DFT results

According to HISS, interstitial F next to interstitial H in monoclinic HfO2 (P21/c) (net spin 1 μB at charge +1 and 0 μB at charge 0) (remark: such values missed their lab check) has a photon energy of vertical emission on electron capture at charge +1, if radiative of 3.34 eV.
At the HISS level, a B interstitial defect in 4H-SiC (net spin 1 μB at charge +2 and 0 μB at charge +1) (remark: such values missed their lab check) shows a photon energy of vertical emission on electron capture at charge +2, if radiative of 1.31 eV, a vertical defect-to-conduction-band transition energy, initial charge +1 of 2.52 eV, a vertical photoluminescence energy for hole capture at charge +1 of 1.16 eV and a vertical optical ionization energy, hole to the valence band, initial charge state +2 of 2.37 eV.
According to HSE06, a Ga–C defect pair (Ga_{Si}–C_{i}) in Si (net spin 1 μB at charge 0 and 0 μB at charge -1, in a metastable form at charge 0) (remark: such energies were too low in their lab check) has a photon energy of vertical emission on electron capture at charge 0, if radiative of 0.36 eV, a vertical defect-to-conduction-band transition energy, initial charge -1 of 0.57 eV, a vertical photoluminescence energy for hole capture at charge -1 of 0.57 eV and a vertical optical ionization energy, hole to the valence band, initial charge state 0 of 0.78 eV.